| Compound | System | Theory | Remark | Segregation energy from a substitutional site in bulk Cu (negative if bound) (most stable site) [eV] |
|---|---|---|---|---|
| fcc Cu symmetric tilt Σ5 (310)/[001] GB with Ar solute | one solute atom per 0.81 nm² | DFT-r2SCAN | this method missed its lab check | -1.70 |